Calculated properties

crystal	symmetry	case	theory	remark	CBM depth below vacuum [eV]	lab value
brucite (MgH₂O₂)	-	atomically thin sheet, 3 ML	rev-vdW-DF2	-	1.51	-
(11-20) SrCaBr₄ surface	R-3m	5.2 Å thin film	PBE	-	2.30	-
In2CS	R3m	(11-20) surface, 3.8 Å film	PBE	-	4.11	-
(1 0 0) Ga₄AlSb₅ surface	Imm2	6.6 Å thin film	r2SCAN	-	4.61	-
BAs	P-6m2	atomically thin sheet, 3 ML	HSE06@PBE	-	4.04	-
Al3PAsSb	Cm	(010) surface, 8.2 Å film	revPBE	-	4.02	-
wurtzite ZnO	P63mc	(10-10) surface, 11.2 Å film	PBE+rVV10L	-	4.93	electron affinity 4.6 eV (single crystal, (10-10) face, sputtered and annealed, extrapolated to time zero after annealing, ARUPS)
Tl₂O	-	nitrogen at the oxygen position in a sheet, doped with 11.1% nitrogen	PBEsol	-	4.53	-
In₄TeSe₂S	-	atomically thin sheet	PBE	doubtful	4.55	-
Bi₂PCl₂I	Pmn2₁	atomically thin sheet, 1-layer	PBE+D3(BJ)	-	3.90	-
rutile GeO2	P42/mnm	(100) surface, 4.4 Å film	PBE	-	5.91	-
skippenite (Bi2Se2Te)	R-3m	sheet, 2 layers	rev-vdW-DF2	-	5.33	-
(11-20) Mg₂HgZnTe₄ surface	R3m	9.1 Å thin film	PBE	-	3.87	-
(1 0 0) SiGe surface	Iba2	H-capped slab of thickness 10.2 Å	PBEsol	-	4.00	-
PbSnS₃	-	atomically thin sheet	LDA	doubtful	6.20	-
(11-20) InGaAlP₃ surface	P3m1	6.0 Å thin film	PBE0@PBE	-	4.31	-